Simulation summary

OH-terminated α-cristobalite SiO$_2$(101) with 4.9 single Si-OH groups per nm², band of the bend of CH bonded to two C and Ru (mixed with the skeletal bend at CH bonded to two C and Ru; the 5th highest in wavenumber of 8 such; one mode per cell) at the reacting site after the step Ru(chd)(CO)3 → Ru(chd)(CO)2* + CO (chd = 1,3-cyclohexadiene), cell area 1.6 nm² by r2SCAN+rVV10 (remark: the product may have lower forms) → weight of the assigned motion in the band 45 %
amorphous InGaZnO$_4$ surface with 6.9 OH groups per nm², band of the rock of CH3 bonded to C (mixed with the twist of CH2 bonded to C and Zn; the lower in wavenumber of 2 such; 2 modes per cell) at the reacting site before the step O-H* + O-ZnEt* → (O)2Zn* + C2H6 (earlier: ZnEt2 binds at O-H and loses Et as C2H6), cell area 1.2 nm² by r2SCAN+rVV10 (remark: one small patch, and a learned potential made the glass) → weight of the assigned motion in the band 46 %
β-Si3N4(0001) with 6.0 NH2 and 6.0 NH per nm², band of the rock of NH2 bonded to Hf and Si (mixed with the twist of NH2 bonded to Hf and Si; one mode per cell) at the reacting site before the step N-H* + N-HfCl3* → (N)2HfCl2* + HCl (earlier: HfCl4 binds at N-H and loses Cl as HCl), 1.5 nm² cell by r2SCAN+rVV10 → weight of the assigned motion in the band 41 %